Computed values

CdZn2F2Br4 (I4/mmm, #139)
functional: DFT (LDA)
remark: doubtful: the cell and its end members may not have kept one structure
mixing energy relative to Cd3F2Br4 and Zn3F2Br4 in the I4/mmm structure: -22.52 meV per atom